{"formula": "ZnMe2 adsorbed on bare cubic TaN(100), distorted", "case": "undissociated, 0.65 molecules/nm²", "xc": "vdW-DF2", "remark": "the thin slab distorts; the surface is metastable, as it has a lower form", "shortest bond from adsorbate C to surface Ta [Å]": 2.78}